Simulation summary

Crystal	Space group	Case	Method	Remark	Smallest-magnitude principal component of A(²⁷Al) [MHz]	Intermediate-magnitude principal value of the ²⁷Al hyperfine tensor [MHz]	Largest-magnitude principal value of the ²⁷Al hyperfine tensor [MHz]
wurtzite AlN	P63mc	Zn on Al's site, charge 0, spin 1/2, about C3v symmetry, nucleus: Al with 4 N at 1.87 to 1.90 Å, 1.9 Å from the atom with the most spin, mean of 3 alike	HSE06 hybrid DFT	the isotropic part lacks core polarization	-21.8	-24.5	-25.1
sapphire (alumina)	-	Ni_Al defect, charge -2, spin 1/2, about C1 symmetry, nucleus: Al with 6 O at 1.81 to 2.07 Å, 2.76 Å from the atom with the most spin	HSE06 hybrid DFT	the isotropic part lacks core polarization	0.13	-2.67	-2.71